Calculated properties

crystal  space group  case  method  remark  result
fcc Ti  -  -  WC  -  near-Fermi-level density of states (DOS, window half-width ≈ 0.2 eV) 1.736 states/eV per atom; average band velocity magnitude at E_F 3.378 10⁵ m/s
tetragonal WK4O5  I4  -  r²SCAN  -  bulk elastic modulus 31 GPa
tetragonal AlIn3As2Sb2  P-4m2  uniaxially strained by +3.6% along [100], zero transverse strain  LDA  -  theoretical bandgap 0.00 eV
monoclinic Ni4PdCo3  C2/m  -  AM05  -  net spin moment 1.00 μ_B/atom
C14H9I  Pnma  -  r2SCAN+D3(BJ)  without LO-TO splitting  highest-frequency Γ mode without LO–TO splitting 3195 1/cm
hexagonal Fe3Mn  P-6m2  -  GGA-PBEsol  -  near-Fermi-level density of states (DOS, window half-width ≈ 0.2 eV) 1.206 states/eV per atom; average band velocity magnitude at E_F 3.189 10⁵ m/s
monoclinic Nb5TaC3Te6  Cm  -  r2SCAN+D3(BJ)  -  formation energy per atom -0.61 eV atom⁻¹
Mn5S6  P-31c  -  GGA-PBEsol  not the ground state  net spin moment 0.93 μ_B/atom
CuPt-ordered Ga2PAs  R3m  under 1 GPa pressure  GFN1-xTB (tight binding)  without LO-TO splitting  highest-frequency Γ mode without LO–TO splitting 311 1/cm
orthorhombic Mg6SiGe3  Immm  -  rSCAN  doubtful: it includes the strain energy of another functional's geometry  formation energy per atom -0.14 eV atom⁻¹
rhombohedral VRaF6  R-3m  -  HSE  -  net spin moment 0.12 μ_B/atom
tetragonal Au2TaNb2  I4/mmm  -  HSE  without LO-TO splitting  highest-frequency Γ mode without LO–TO splitting 211 1/cm
cubic AlRuCrHf  F-43m  under biaxial strain of +2.4% in the (111) plane, other dimensions fixed  r²SCAN  -  mean NN distance 2.711 Å; shortest Ru nearest-neighbour distance 2.702 Å; maximum distance from Ru to its first-shell neighbors 2.782 Å
rhombohedral Fe6C3N2  R-3m  -  PBEsol+DMFT  -  max. long-lived d moment (PM state) 0.566 Bohr magnetons; largest instantaneous d-shell magnetic moment 1.931 Bohr magnetons; quasiparticle mass enhancement 1/Z 1.617
rhombohedral BiCaO3  R-3  -  r²SCAN  -  conduction-band effective mass 0.47 m0
orthorhombic Al5ZnIr6  Cmmm  -  r²SCAN  -  near-Fermi-level density of states (DOS, window half-width ≈ 0.4 eV) 0.120 states/eV per atom
trigonal Ni6MnTiSc4  P-3m1  -  BEEF-vdW  doubtful: it includes the strain energy of another functional's geometry  formation energy per atom -0.42 eV atom⁻¹
tetragonal Ag3Ni12Mn  P4/mmm  -  GGA-PBEsol  without LO-TO splitting  highest-frequency Γ mode without LO–TO splitting 288 1/cm
monoclinic CmS2  P2_1/m  -  GGA-PBEsol  -  formation energy per atom -1.71 eV atom⁻¹
orthorhombic In2Fe  Fddd  -  HSE  not the ground state  theoretical bandgap 0.00 eV
tetragonal Hg2GeSiP4  I-4  -  MS2  doubtful: it includes the strain energy of another functional's geometry  formation energy per atom -0.01 eV atom⁻¹
trigonal GaB5P6  P3m1  (10-10) in-plane biaxial strain of -1.5%  HSE  -  near-Fermi-level density of states (DOS, window half-width ≈ 0.4 eV) 0.043 states/eV per atom
Fe7GaN2  P4/mmm  -  SCAN  -  near-Fermi-level density of states (DOS, window half-width ≈ 0.2 eV) 0.519 states/eV per atom; DOS spin polarization near E_F -64.46 %; maximum site-projected spin moment 3.064 Bohr magnetons
CAl4Cl6O  R3m  at 0.5 GPa  HSE06+BSE  -  lowest direct exciton binding energy 1.439 eV; E_X (lowest bright state) 2.072 eV